DFT results

β-silicon nitride, antisite N on the Si sublattice, charge +2, spin 1/2, about Cs symmetry, nucleus: N with 3 Si at 1.72 to 1.76 Å, 2.77 Å from the atom with the most spin, mean of 2 alike by HSE -> isotropic ¹⁴N hfcc 6.62 MHz, ¹⁴N dipolar HFCC A_dip (A∥ = A_iso + 2A_dip) 3.75 MHz, CQ(¹⁴N) -1.90 MHz, EFG asymmetry parameter η 0.32, Voronoi spin population of the atom 0.064 electrons, spin-up minus spin-down s occupation in the atom's PAW sphere 0.003 electrons